Simulation summary

Within ωB97M-V/SMD//B3LYP-D4, the third intermediate in the aqueous cleavage of the Si-O bond of Si-OH at a bridgehead of the cage Si(OSiH2O)3SiH (a cluster model of SiO2) by water (3 further explicit waters, in pure water, associative path; at this point: adduct) is found to have a Si-O Wiberg bond order (bond to the leaving group) of 0.39, an intrinsic atomic orbital charge on the central Si of 1.87 e and an intrinsic atomic orbital charge on the leaving O of -0.71 e.
An O atom (bonded to 4 Zn; 3.40 Å from the defect) at an O vacancy holding one H (charge +1; as H on metal; the missing O was bonded to 2 In and 2 Zn; nearest metals Zn at 1.9 Å, In at 2.1 Å, In at 2.2 Å, Zn at 2.7 Å and Zn at 3.4 Å) in amorphous indium zinc oxide with an atomic In:Zn ratio of 1:2 was studied in HSE06 on r2SCAN geometries (remark: such values missed their lab check; a learned potential made the glass; includes a lasting rearrangement of the glass), where its quadrupole coupling C_Q of ¹⁷O equals -3.45 MHz.
Within GGA-PBEsol, (Sc, Mo):Hf₀.₅Zr₀.₅O₂, antipolar orthorhombic Pbca, Sc/(all cations) = 12.5%, Mo/(all cations) = 6.25% (0 GPa, Hf₁₃Zr₁₃Sc₄Mo₂O₆₄ quasirandom supercell, single configuration) (remark: not checked against measurements) is found to have an energy relative to the polar Pca21 phase of -3.6 meV per formula unit.
Ge at the (20-21)[1-210] symmetric tilt grain boundary in hcp Ru (one solute atom per 0.72 nm²) was studied in GGA-PBEsol (remark: only its sign in r2SCAN was checked against measurements), where its Rice-Wang change in the work of separation per solute atom (negative if embrittling) (solute at its most stable site on either fracture surface) equals -1.42 eV.
Within PBEsol on HSE06 geometries, Sn on Hf's site next to interstitial O in monoclinic HfO2 [P21/c] (charge -1, spin 1/2, about C1 symmetry) (remark: this charge is never the stable one) is found to have a net spin on all the Hf atoms of -0.02 electrons, a net spin on all the O atoms of 1.02 electrons and a net spin on all the Sn atoms of 0.00 electrons.
Within r2SCAN+rVV10, the reaction Br* + H* → HBr(g) (recombinative desorption) at facing atoms of two dimer rows (Ge-Br and Ge-H) on otherwise H-passivated Ge(001)-2×1 surface (2.56 nm² supercell) (remark: this method missed its lab check on barriers; a spin crossing wasn't calculated; its electronic state is in doubt) is found to have a reverse barrier (from the adsorbed products) of 0.00 eV and an overall barrier (largest rise from any state to a later one, desorption included) of 2.58 eV.
Within binary-encounter-Bethe (BEB) theory on G0W0 levels//ωB97X-D3(BJ), gaseous Ru(C2Me2)(CO)3 (name: (2-butyne)tricarbonylruthenium) (remark: not checked against measurements) is found to have an electron-impact ionization rate coefficient (Maxwellian electrons, kT = 2 eV) of 8.8e-16 m³/s, an electron-impact ionization rate coefficient (Maxwellian electrons, kT = 3 eV) of 6e-15 m³/s, an electron-impact ionization rate coefficient (Maxwellian electrons, kT = 5 eV) of 3.5e-14 m³/s and an electron-impact ionization rate coefficient (Maxwellian electrons, kT = 10 eV) of 1.7e-13 m³/s.
interstitial O near the interface of HfO2 on Ge(001) (7.2 Å into the Ge from interface 2, the lower (001) face of Ge against HfO2, bonded to 2 Ge at charge 0, Fermi level at the VBM of Ge, against O2 molecules) was studied in HSE (remark: one site in one model; not checked against measurements), where its formation energy (charge 0) equals -1.23 eV.
The reaction OH* + AcOH → OAc* + H2O (surface group's replacement) on hydroxylated β-Ga₂O₃ substrate, (010) face, OH site density 5.8 nm^-2 (terminal) and 5.8 nm^-2 (bridging) (1.37 nm² supercell) was studied in r2SCAN+rVV10 (remark: not checked against measurements), where its adsorption energy before reaction (negative if bound) equals -1.37 eV, its reaction energy (from the separated reactants to the separated products) equals -0.64 eV, its reaction energy (from the separated reactants to the adsorbed products, before desorption) equals -1.37 eV and its desorption energy of the gaseous product equals 0.73 eV.
A C atom (bonded to 2 H, N and C; one of 4 alike) of intact adsorbed Hf(NEtMe)4 on bare Ir(111) surface (θ = 0.63 nm⁻²) was studied in RPBE ΔSCF on r2SCAN+rVV10 geometries (remark: not checked against measurements; a charge-transfer final state, so the main line may lie higher), where its core-level C 1s binding-energy shift (relative to C bonded to 2 H, N and C in gaseous Hf(NEtMe)4, after adding the adsorbate-free surface's work function) equals 0.15 eV.
A C atom (in C2F3O2; bonded to 3 F and C) of reacted CF3COOH (split into C2F3O2 (on Zr) and H (on O)) on clean m-ZrO₂(1̄11) (θ = 0.75 nm⁻²) was studied in r2SCAN+rVV10 (remark: other products may be lower), where its shortest bond length C-F equals 1.33 Å, its longest bond length C-F equals 1.35 Å, its bond length C-C equals 1.55 Å and its height above the adsorbate-free surface's top heavy atom equals 2.6 Å.
the reaction TaBr5* → TaBr4* + Br* on Al-terminated Al3Ta(110) precovered with 3.6 CH3CH(CH2)CH3 per nm² (1.4 nm² cell) was studied in rev-vdW-DF2 (remark: the layer rearranges into a higher form than its reference, and a lower one may exist), where its Ta-Br distance in the transition state (breaking bond) equals 3.84 Å, its magnitude of the transition state's imaginary frequency (rigid slab) equals 15 cm-1, its net Bader charge on the adsorbate in the transition state equals -0.62 e and its zero-point correction to the forward barrier equals -0.01 eV.
Within PBE0-D3(BJ)/SMD//B3LYP-D4, the oxidation of the Si–Ge bond in the SiGe cluster model SiH₂(GeH₃)-GeH₃ by H₂O₂ in aqueous solution (6 extra explicit H2O, [etchant] = 1 M, multistep oxidation pathway) (remark: this method missed its lab check; the change with temperature is unreliable; ωB97M-V's barriers for Ge and SiGe are far above those from measured etch rates) is found to have a log10 of the Eyring rate per bond in s⁻¹ (80 °C, 1 mol/L of etchant) of -4.8.
A hydroxyl's O at interstitial H (charge +1) in amorphous gallium zinc oxide with an atomic Ga:Zn ratio of 1:2 was studied in r2SCAN ΔSCF (remark: a learned potential made the glass; without the cell's charged background, about 0.2 eV higher per unit of positive charge; most sites include a lasting rearrangement of the glass), where its core-level O 1s binding-energy shift (relative to its element's mean in the defect-free film, mean over the 9 sites where it's bonded to 3 Zn) equals 1.45 eV.
GaP (F-43m) with Cd on 3.12% of the Ga sites (7.7×10²⁰ cm⁻³) (periodic array of neutral dopants, at the undoped r2SCAN lattice, site symmetry -43m) was studied in r²SCAN (remark: not checked against measurements), where its mean nearest-neighbor distance of Cd equals 2.489 Å, its displacement of Cd from the lattice site equals 0.00 Å and its mean nearest-neighbor distance of the replaced atom in the undoped host equals 2.361 Å.
The point defect Y_{Si} in 4H-silicon carbide (4H polytype, quasi-cubic Si site, q = 0, spin moment 1 μB, isotropic average) was studied in HSE06 (partly with r2SCAN force constants) + T-matrix and Boltzmann transport (remark: the same calculation in r2SCAN missed its lab check; leaves out scattering by the defect's spin or reorientation; rough, as it's largely extrapolated to long waves; rough, as its electronic state depends on the k-points), where its lattice thermal conductivity at 300 K (1e21 defects/cm³) equals 46.0 W/(m K).
the gas-phase formation of Sn(SiCl₃)Cl and HCl from SnCl₂ and SiHCl₃ by silylation was studied in transition-state theory with Eckart tunneling on ωB97M-V//ωB97X-D3(BJ) (remark: not checked against measurements), where its log10 of the rate constant in cm³ molecule⁻¹ s⁻¹ (100 °C, high-pressure limit) equals -34.4, its log10 of the rate constant in cm³ molecule⁻¹ s⁻¹ (200 °C, high-pressure limit) equals -30.2, its log10 of the rate constant in cm³ molecule⁻¹ s⁻¹ (300 °C, high-pressure limit) equals -27.5 and its log10 of the rate constant in cm³ molecule⁻¹ s⁻¹ (400 °C, high-pressure limit) equals -25.5.
Within r²SCAN, an In atom (with a share of the trapped electrons; neighbours O at 2.15, 2.20, 2.24, 2.27 and 2.44 Å; nearest metal In at 2.93 Å; 1.95 Å from the defect) at an O vacancy (charge 0; the missing O was bonded to 3 In and 1 Zn; nearest metals In at 2.0 Å, In at 2.1 Å, Zn at 2.5 Å, In at 2.7 Å and Zn at 2.9 Å) in a-InGaZnO (In:Ga:Zn = 3:1:1) (remark: a learned potential made the glass; it may ionize in a larger cell) is found to have a gain of s electrons in the atom's sphere (relative to the same atom without the defect) of 0.10.
Within DD-r2SCAN, the Ca_{Al}–Si_{Al} center in wurtzite aluminum nitride [P6₃mc, No. 186] (energetically preferred configuration in each charge state) (remark: the spin is unsure; the pair may not be bound; not checked against measurements) is found to have a transition level above valence band (+2/+1) of 0.57 eV, a pressure coefficient of the transition level's height above the valence band (+2/+1) of -4 meV/GPa and a pressure coefficient of the transition level's depth below the conduction band (+2/+1) of 48 meV/GPa.
An ordered alloy with Ag substituting for 1 of 16 W atoms in tungsten [Im3̄m, No. 229] (neutral W₁₅Ag supercell, space group Pm-3m, uniaxial tension along [100], transverse stresses relaxed) was studied in GGA-PBEsol, where its true tensile stress (at 15% tensile strain) equals 21.3 GPa and its true tensile stress (at 17.5% tensile strain) equals 20.0 GPa.
The band of the Si-O stretch of OH bonded to Hf and Si (one mode per cell) at the reacting site before the step O-HfCl3* + MeNH2 → O-HfCl2(NHMe)* + HCl (earlier: HfCl4 binds at O-H and loses Cl as HCl) on (101) surface of α-cristobalite SiO₂ with 4.9 Q³ silanols/nm² (1.6 nm² surface cell) was studied in rev-vdW-DF2 (remark: such values missed their lab check in r2SCAN+rVV10; less sure, as it couples to atoms that were held), where its harmonic wavenumber equals 799 cm-1.
Within HSE06 + transition-state theory with r2SCAN prefactors, interstitial H in a non-crystalline In-Ga-Zn mixed oxide (In:Ga:Zn = 2:3:1 by moles of metal) (model 6 (174 atoms/cell)) (remark: a learned potential made the glass; the activation energy is too high, to judge by measurements) is found to have a log10 of the defect's diffusivity in cm²/s (at 100 °C, Fermi level at the conduction band minimum, with trapping at charge -1) of -19.3, a log10 of the defect's diffusivity in cm²/s (at 200 °C, Fermi level at the conduction band minimum, with trapping at charge -1) of -15.6, a log10 of the defect's diffusivity in cm²/s (at 300 °C, Fermi level at the conduction band minimum, with trapping at charge -1) of -13.3 and a log10 of the defect's diffusivity in cm²/s (at 400 °C, Fermi level at the conduction band minimum, with trapping at charge -1) of -11.6.
Within PBEsol on r2SCAN geometries, Sc diffusion by exchange with a vacancy in zirconium diboride [P6/mmm, No. 191] (substitutional on the Zr site, paired with a Zr vacancy, chemical potentials limited by the elemental phases or spontaneous vacancy formation, competing compounds neglected) (remark: the same calculation in r2SCAN missed its lab check; may not be converged with the cell's size; diffusion in real samples may be far faster) is found to have an activation energy of diffusion with equilibrium vacancies (Zr-rich) of 11.91 eV and an activation energy of diffusion with equilibrium vacancies (B-rich) of 8.67 eV.
Within r2SCAN on r2SCAN+rVV10 geometries, the reaction Ge-S + HBr → Ge-Br + H-S of one molecule with one Ge-S bond in GeS₂ (amorphous) (one bond selected for low ETS, r = 2.35 Å, CN(attacked Ge) = 2 S, CN(leaving S) = 2 Ge, θ(Ge–S–Ge) = 83°) (remark: not checked against measurements; a learned potential made the glass) is found to have an energy of the molecule beside the bond before it reacts (relative to the free gas and the empty glass) of 0.13 eV.